Computed values

Q: What does r2SCAN+rVV10 give for one Ne atom on free-standing graphene with a four-atom hole (one C and its three neighbours) (at the penetration transition state)?
A: The absolute height relative to the sheet midplane is 0.00 Å, the lateral distance d_lat to the centre of the defect is 0.00 Å, the Bader charge on Ne is -0.05 e, the distance from the guest Ne to the nearest C atom in the sheet is 2.30 Å, the hole enlargement (displacement away from the guest in the sheet plane, averaged over the nearest atoms) is 0.05 Å and the max. atomic displacement (sheet) is 0.06 Å.

Q: What does hybrid DFT (HSE06) give for a near-interface oxygen vacancy in the a-HfO2/a-InGaZnO4 stack with 2 Al substituted for 2 Hf next to the vacancy (in the amorphous HfO2, 5.7 Å away from interface 1) (remark: one site in one model)?
A: The net spin moment, q = +4 is 0.00 μ_B.

Task: estimate the r2SCAN molecular dynamics result for the recoil ejection of SiH2F from the surface of Si(111), with one H on each top Si atom, then modified (added HF: 3.5 per nm²) (kick along the outward normal to the group SiH2F as a whole, which has 1 Si-Si bond to the surface and whose Si lies 0.64 Å below the highest atom, 1.15 nm² cell at 0 K, one trajectory after a recoil of 4.737 eV).
Answer: max atomic displacement (slab atoms, at the time of SiH2F escape) 1.91 Å

Task: estimate the HSE06 (partly with r2SCAN force constants) + T-matrix and Boltzmann transport result for sulfur on the oxygen site (SO) in α-Ga2O3 (neutral defects, 1 × 10²⁰ cm⁻³, 300 K, RTA) (remark: the same calculation in r2SCAN missed its lab check).
Answer: phonon frequency at 50% thermal conductivity accumulation 2.5 THz and phonon mean-free-path threshold below which 50% of heat conduction occurs 58 nm

Q: What does G0W0@ωB97X-D3(BJ)//ωB97X-D3(BJ) give for gaseous GeMe3(OSiMe3) (name: trimethyl(trimethylsiloxy)germane)?
A: The ionization energy of occupied level 7, counted from the highest, degenerate levels grouped is 13.7 eV, the ionization energy of occupied level 8, counted from the highest, degenerate levels grouped is 14.0 eV, the ionization energy of occupied level 9, counted from the highest, degenerate levels grouped is 14.4 eV, the ionization energy of occupied level 10, counted from the highest, degenerate levels grouped is 14.8 eV, the ionization energy of occupied level 11, counted from the highest, degenerate levels grouped is 15.3 eV and the ionization energy of occupied level 12, counted from the highest, degenerate levels grouped is 17.3 eV.

Q: What does one-shot HSE06 on r2SCAN+rVV10 orbitals and geometries give for a freestanding (110)-oriented rutile TiO2 (P42/mnm) film 6 cation layers thick (2×1 cell, bare, 2 Dy_Ti + 1 V_O per 38 Å² cell, dopants in the second cation layer) (remark: not checked against measurements; one-shot gaps come out too wide in this compound; the k-mesh can miss a band edge; 4f levels left out)?
A: The electron affinity (EA) at the face closest to the dopants is 4.61 eV, the electron affinity (E_vac − EC), far face is 4.35 eV and the calculated bandgap energy (counting any surface states) is 4.0 eV.

Task: estimate the r2SCAN+rVV10 result for h-BN-like GaN with 33.3% Lu substitution on the cation sublattice, layers constrained to be planar (lattice-matched in plane to wurtzite (0001), biaxially strained by 0%, one SQS supercell (Ga32Lu16N48)).
Answer: volume per cation site 24.47 Å³, c/a axial ratio 1.493 and average in-plane stress (positive = tensile, negative = compressive) -16.8 GPa

Task: estimate the r2SCAN+rVV10 result for one H2 molecule on free-standing monolayer 1H-MoS2 with a vacancy of one Mo and three of its S neighbours (cut from the upper face) (remark: r2SCAN+rVV10 missed its lab check on the few such cases measured; the defect has reconstructed, with an atom moved to another site).
Answer: physisorption adsorption energy at the upper-surface minimum, negative if favorable -0.065 eV

Q: What does hybrid DFT (HSE06) give for silver on the lanthanum site (AgLa) in cubic La2O3 (substitutional on Wyckoff letter d (multiplicity 24), surrounded by 6 oxygen atoms averaging 2.45 Å away) (remark: less sure for a partly filled d or f shell; r2SCAN misplaces the host's 4f levels; a charge may not be stable; the host's gap may be too narrow)?
A: The ε(0/-) − Ev is 1.66 eV, the Ec − ε(0/-) is 3.28 eV, the ε(-/2-) − Ev is 1.67 eV, the Ec − ε(-/2-) is 3.28 eV, the ε(2-/4-) − Ev is 4.71 eV and the Ec − ε(2-/4-) is 0.23 eV.

Task: estimate the HISS result for a normal Al–O bond near the Al2O3/In0.5Ga0.5As interface on the cation-terminated (001) face (1.3 Å into the amorphous Al2O3 from interface 1, the upper cation-terminated (001) face of In0.5Ga0.5As against Al2O3, total charge 0, reaction: among the atoms of Al-O + HCl, a step that breaks In-Cl, O-Al, Al-O and O-H and forms As-In, O-H, Al-O and Al-Cl) (remark: one path at one site in one model; an end point may not be fully relaxed; not checked against measurements).
Answer: EIS − E(site⁰) − E(HCl, gas) -0.53 eV and final-state energy relative to the isolated neutral site and gas-phase HCl 1.05 eV

Q: What does rev-vdW-DF2 give for the band of the bend of OH bonded to three Zn (mixed with the bend of OH bonded to Mo and Zn; Mo-O stretch of OH bonded to Mo and Zn; the lower in wavenumber of 2 such; one mode per cell) at the reacting site after the step O-H* + MoO2Cl2 → O-MoO2Cl* + HCl on OH-terminated wurtzite ZnO(0001) (5.6 bridging OH nm⁻²) (lateral cell size 1.1 nm²) (remark: such values missed their lab check in r2SCAN+rVV10; the slab has an unscreened polarization field; the product may have lower forms)?
A: The harmonic normal-mode frequency is 491 cm^-1.

Task: estimate the r2SCAN+rVV10 result for the reaction Ta-N + HCl → Ta-Cl + H-N of one molecule with one Ta-N bond in Ta3N5 (amorphous) (one bond chosen for a low-lying TS, d(Ta–N) = 1.97 Å, ∠Ta–N–Ta = 100° and 135° from this bond, 5 N on the attacked Ta, 3 Ta on the leaving N) (remark: a learned potential made the glass; the molecule falls apart with no barrier; the attacked bond doesn't fully break).
Answer: calculated Γ-point electronic gap of the cell in the reaction's final state 1.26 eV

Task: estimate the RPBE at r2SCAN's lattice result for potassium in an interstitial position next to aluminum on the silicon site (K_i–Al_Si) in α-quartz SiO2 [P3221] (C1 geometry, q = 0).
Answer: average Al–O bond length over 3 bonds to the defect Al 1.738 Å

Q: What does PBE0-D3(BJ) give for the gas-phase reaction SiF3N(CH3)2 → CH3NCH2 + SiHF3 (remark: the same calculation in ωB97M-V missed its lab check on main-group barriers)?
A: The transition-state entropy relative to reactants at 298 K and 1 bar, one step is 6 J/(mol K).

Task: estimate the harmonic transition-state theory on RPBE//rev-vdW-DF2 result for the reaction Al(iPr-amd)(CH3)2* → Al(CH3)2* + iPr-amd* on Al/Cu-terminated θ-CuAl2(101) (iPr-amd: N,N'-diisopropylacetamidinate).
Answer: log10 of the backward rate constant in site⁻¹ s⁻¹ at 300 °C and unit coverages 5.8 and log₁₀ of the surface reaction probability per collision from the gas phase at 300 °C -18.3

Q: What does rev-vdW-DF2//r2SCAN+rVV10 give for the reaction Br(g) → Br(surface) on C54-TiSi2(001), restructured from the clean surface, after adsorbing 5.1 Br per nm² (lateral cell area of 1.57 nm²) (remark: not checked against measurements; a rebuilt layer, which a real surface needn't reach)?
A: The mean differential reaction energy over the range from zero to this coverage is -3.63 eV.

Task: estimate the r2SCAN on HSE06 geometries result for Fe on Ga's site next to Zn on Ga's site in wurtzite GaN [P63mc] (charge 0, spin 2, about C1 symmetry, nucleus: Ga with 4 N at 1.94 to 1.99 Å, 3.19 Å from the atom with the most spin) (remark: the isotropic part lacks core polarization; in a test radical the isotropic part was over 25% off the all-electron value).
Answer: A_iso(⁶⁹Ga) 13.2 MHz and dipolar hyperfine coupling T(⁶⁹Ga) (A∥ = A_iso + 2T) 0.57 MHz

Task: estimate the LAK on r2SCAN geometries result for a Ga atom (bonded to 4 O at 1.82 to 1.86 Å) in amorphous InGaZnO_x (In/Ga/Zn molar ratio 1/3/2) (defect-free, melt-quenched sample 6) (remark: such values missed their lab check; a learned potential made the glass).
Answer: quadrupole interaction constant C_Q of the ⁷¹Ga nucleus 22.8 MHz

Task: estimate the DFT (r2SCAN) result for vanadium on the aluminum site in cubic RhAl [Pm-3m].
Answer: Bader charge on V 1.12 e, local magnetic moment on V 1.82 μ_B, relaxation volume 2.2 Å³, d_min(V-Rh) 2.62 Å and d_min(V-Al) 2.95 Å

Task: estimate the r2SCAN on r2SCAN+rVV10 geometries result for a surface O atom (bonded to 2 Ti, and to Ti of the adsorbate; level with the adsorbate-free surface's top heavy atom; one of 2 alike) beside intact adsorbed TiCl4 on bare TiO2 anatase (101) surface (adsorbed at an areal density of 0.86/nm²).
Answer: Bader atomic charge q(O) in the electronic ground state -1.15 e and Bader charge on core-ionised O, counting the hole's positive charge -0.76 e

Q: What does HSE06 (relaxed in HSE06) give for an H-occupied O vacancy in amorphous Ga-Zn oxide with Ga:Zn = 1:5 (remark: a learned potential made the glass; not checked against measurements)?
A: The standard deviation among sites of the lowest barrier to a single H jump between cations, q = +1 is 0.55 eV.

Task: estimate the RPBE on r2SCAN geometries result for Bi on Ti's site in TiTaN2 [I41/amd] (an ordered alloy) (remark: not checked against measurements).
Answer: solution energy of Bi relative to bulk Bi and bulk Ti 8.41 eV

Q: What does DFT (r2SCAN) give for an O atom (bonded to 3 In and 1 Ga; to 3 In without the defect; 2.71 Å from the defect) at interstitial H (charge +1; as a hydroxyl; nearest metals Zn at 2.3 Å, Ga at 2.5 Å, Ga at 2.6 Å, In at 2.6 Å and In at 2.9 Å) in amorphous InGaZnO_x (In/Ga/Zn molar ratio 2/1/3) (remark: such values missed their lab check; a learned potential made the glass)?
A: The ¹⁷O quadrupolar coupling constant C_Q is 1.62 MHz and the quadrupole asymmetry parameter η is 0.67.

Q: What does r2SCAN on r2SCAN+rVV10 geometries give for a surface F atom (bonded to B of the adsorbate; 1.1 Å above the adsorbate-free surface's top heavy atom) beside reacted BCl3 (split into BCl2F (with F from the slab, with no bond to the surface) and Cl (on Al)) on AlN(10-10), with one F on each top Al and one H on each top N (adsorbed at an areal density of 1.08/nm²) (remark: other products may be lower)?
A: The Bader atomic charge q(F) in the electronic ground state is -0.84 e and the Bader charge on core-ionised F, counting the hole's positive charge is -0.04 e.

Task: estimate the r2SCAN+rVV10 result for WSe2 [P63/mmc] (2H polytype, in tension along [10-10], other stresses relaxed).
Answer: minimum acoustic wave modulus ρv_min² (25% strain in tension) 3.8 GPa

Q: What does r2SCAN+rVV10 give for monoclinic P21/c ZrO2 with 12.5% cation-site Al doping and 3.12% of O sites vacant for charge compensation (epitaxially strained to the (001) plane of the polar phase at 0% biaxial strain, in its own lowest-energy orientation, single Zr28Al4O62 SQS)?
A: The Z*(Al), mean is 3.43 e, the Z*(Zr), mean is 5.17 e and the Z*(O), mean is -2.56 e.

Task: estimate the PBEsol on HSE06 geometries result for a boron-site vacancy (VB) in h-BN [P63/mmc] (at the measured lattice, charge 0, spin 1/2, about C2v symmetry, nucleus: B with 3 N at 1.41 to 1.45 Å, 1.41 Å from the atom with the most spin, mean of 2 alike) (remark: may be spin-contaminated).
Answer: ¹¹B Fermi contact term A_iso -8.22 MHz, A_dip(¹¹B) (A∥ = A_iso + 2A_dip) 5.21 MHz, ¹¹B quadrupolar coupling constant CQ 3.16 MHz and Voronoi spin population of the atom 0.007 electrons

Task: estimate the RPBE result for a 6-atom Fe cluster on TiN(111) capped by 1 ML F occupying the N sites of the following layer (minimum-energy configuration found, non-reacted with the surface) (remark: the same calculation in r2SCAN+rVV10 missed its lab check; a larger cell may hold a lower, longer shape; rests on an intact structure that is metastable against reacting with the surface; an idealized termination).
Answer: binding energy per atom relative to isolated adatoms (positive = bound) 1.99 eV, ΔE for detaching one adatom to infinite separation on the surface 3.02 eV, formation energy per atom relative to the bulk metal 1.93 eV, per-atom atomisation energy of the adsorbed cluster into gas-phase atoms, leaving the clean slab 2.34 eV, splitting energy into 4-atom + 2-atom adsorbed clusters 4.18 eV and splitting energy into 3-atom + 3-atom adsorbed clusters 4.69 eV

Q: What does HSE06-D3(BJ)//r2SCAN+rVV10 give for the reaction In(OCH3)* + F* + CH3OH(g) → In(OCH3)2* + HF(g) at a top In atom (originally bonded to 3 O and 3 F) on F-terminated bixbyite In2O3(111) (3.4 F nm⁻²) (lateral cell area of 1.78 nm²) (remark: not checked against measurements)?
A: The reaction energy of the ligand's uptake is 0.08 eV.

Q: What does r2SCAN-D4//ωB97X-D3(BJ) give for the gas-phase protolysis Ru(C2H5)Cp(CO)2 + CH3OH → Ru(CH3O)Cp(CO)2 + C2H6 (remark: the same calculation in ωB97M-V missed its lab check on activation energies; part of the path wasn't followed, so the barrier may be higher)?
A: The enthalpy change at 298 K from the separated reactants to the singlet activated complex of step 2 of 2 is 69.5 kJ mol⁻¹.

Q: What does ωB97M-V without VV10//ωB97X-D3(BJ) give for gaseous W(O)Et4 (name: tetraethyloxotungsten)?
A: The dipole moment μ is 2.50 D.

Q: What does r2SCAN+rVV10 give for the reaction Al(OiPr)2* + F* → Al vacancy + AlF(OiPr)2(g) at a top Al atom (originally bonded to 6 F) on six-coordinate site of α-AlF3(01-12) (lateral cell area of 1.92 nm²) (remark: not checked against measurements; a state may be metastable)?
A: The desorption energy of the volatile etch product is 6.37 eV.